Crystal	Space group	System	Functional	Remark	Result
ordered Hf0.5Zr0.5O2	Pc	rhodium on the hafnium site, polar orthorhombic phase, Hf and Zr in alternate (001) planes, charge 0, spin 1/2, about C1 symmetry, nucleus: O with 1 Hf at 2.02 Å and 2 Zr at 2.02 to 2.13 Å, 2.81 Å from the atom with the most spin	DD-PBE0 on HSE06 geometries	the sign means little, as η is near 1	electric quadrupole interaction constant eQV_zz/h of O-17 0.75 MHz
m-HfO2	-	tungsten on the hafnium site adjacent to tin on the hafnium site, charge -2, spin 1, about C1 symmetry, nucleus: O with 3 Hf at 2.15 to 2.21 Å and 1 W at 2.16 Å, 2.16 Å from the atom with the most spin	r2SCAN on HSE06 geometries	-	electric quadrupole interaction constant eQV_zz/h of O-17 -1.50 MHz; net unpaired spin inside the atomic Voronoi polyhedron 0.063 electrons
corundum (Al2O3)	-	germanium on the aluminum site adjacent to carbon on the oxygen site, charge +1, spin 1, about C1 symmetry, nucleus: O with 4 Al at 1.86 to 2.00 Å, 2.65 Å from the atom with the most spin	r2SCAN on HSE06 geometries	-	electric quadrupole interaction constant eQV_zz/h of O-17 1.95 MHz; net unpaired spin inside the atomic Voronoi polyhedron 0.058 electrons
monoclinic ZrO2	P21/c	Al on Zr's site next to Al on Zr's site, charge -1, spin 1/2, about C1 symmetry, nucleus: O with 1 Al at 1.96 Å and 2 Zr at 2.02 to 2.04 Å, 2.54 Å from the atom with the most spin	r2SCAN on HSE06 geometries	this charge is never the stable one	electric quadrupole interaction constant eQV_zz/h of O-17 -0.60 MHz; net unpaired spin inside the atomic Voronoi polyhedron 0.039 electrons